According to hybrid DFT (HSE06), Hg_Mg in magnesia (-1 charge state, total spin 1/2, nearly octahedral (Oh) symmetry) has a total spin-up minus spin-down population of the Hg atoms of 0.32 electrons, a total spin-up minus spin-down population of the Mg atoms of 0.12 electrons and a total spin-up minus spin-down population of the O atoms of 0.55 electrons.
At the r2SCAN on HSE06 geometries level, Hg on In's site in bixbyite In2O3 (space group Ia-3) (charge 0, spin 1/2, on the In site with 6 O at a mean 2.19 Å, about C2 symmetry) shows a total spin-up minus spin-down population of the Hg atoms of 0.21 electrons, a total spin-up minus spin-down population of the In atoms of -0.01 electrons and a total spin-up minus spin-down population of the O atoms of 0.81 electrons.